Calculated properties

When Ti2CSi (Pmmn, no. 59) is calculated with DFT (PBE), the volume is 13.3 Å³ per atom.
When ordered Sn0.25Si0.25Ge0.5 (P-4m2, no. 115) (-1% axial strain in the [100] direction) is calculated with PBE+D3(BJ), the volume is 24.8 Å³ per atom.